Si6GeC5 (Cm) by GFN1-xTB (tight binding) → mixing enthalpy with respect to Imm2 SiGe and Imm2 SiC 91.30 meV atom⁻¹
ordered Si$_{1.5}$Ge$_{0.5}$C (C2, #5) by vdW-DF-C09 (remark: doubtful: it includes the strain energy of another functional's geometry) → mixing enthalpy with respect to Imm2 SiGe and Imm2 SiC 79.17 meV atom⁻¹